First-principles data

At the HSE06 hybrid DFT level, the complex formed by a strontium substitutional on lanthanum and a nitrogen substitutional on oxygen in A-type lanthanum oxide (remark: the host may rearrange around N_O–Sr_La(+2)) shows a total magnetic moment in charge state +2 of 2 μ_B. According to HSE06 hybrid DFT, the complex formed by a tellurium substitutional on phosphorus and an oxygen substitutional on phosphorus in gallium phosphide (GaP) has a total magnetic moment in charge state +2 of 0 μ_B. At the HSE06 hybrid DFT level, the complex formed by a hydrogen interstitial defect and a strontium substitutional on hafnium in polar orthorhombic hafnium oxide in Pca21, #29 (remark: the host may rearrange around Sr_Hf–H_i(+2)) shows a total magnetic moment in charge state +2 of 1 μ_B. According to HSE06 hybrid DFT, the complex formed by a titanium substitutional on zirconium and a scandium substitutional on zirconium in baddeleyite (zirconia) (remark: the host may rearrange around Sc_Zr–Ti_Zr(+1)) has a total magnetic moment in charge state +1 of 2 μ_B. According to HSE06 hybrid DFT, the complex formed by a zinc substitutional on indium and a magnesium substitutional on indium in bixbyite indium oxide in Ia-3, #206 (remark: the host may rearrange around Mg_In–Zn_In(+1)) has a total magnetic moment in charge state +1 of 1 μ_B. At the HSE06 hybrid DFT level, a vacancy of O next to interstitial H in Cu2O in Pn-3m shows a total magnetic moment in charge state -1 of 0 μ_B. According to HSE06 hybrid DFT, the complex formed by a nitrogen substitutional on oxygen and a fluorine substitutional on oxygen in β-gallium oxide (remark: F_O–N_O(+4) may not be converged) has a total magnetic moment in charge state +4 of 2 μ_B. According to HSE06 hybrid DFT, a vacancy of Zn next to interstitial H in InGaZnO4 in P2/m (an ordered alloy) (remark: the host may rearrange around v_Zn–H_i(+1)) has a total magnetic moment in charge state +1 of 0 μ_B.